Computed values

Within DFT-r2SCAN, a neutral vacant Bi site (Va_Bi) in BiIn2Mg [P4/mmm, no. 123] (32-atom host supercell) is found to have an average outward relaxation of the first-neighbor shell around the defect of -0.126 Å and a maximum atomic displacement in the host lattice of 0.213 Å.